DFT results

- gas-phase dissociative ionization e⁻ + SiH2(OiPr) → SiH(OiPr) + H⁺ + 2 e⁻: r2SCAN-D4//ωB97X-D3(BJ) (remark: not checked against measurements) thermochemical threshold at 0 K 16.14 eV
- isolated neutral Hg–Bi atom pair, for the lowest-energy unrestricted determinant found: scalar-relativistic r2SCAN ⟨S^2⟩ at 2.8 Å separation 3.77, ⟨S^2⟩ at 3 Å separation 3.77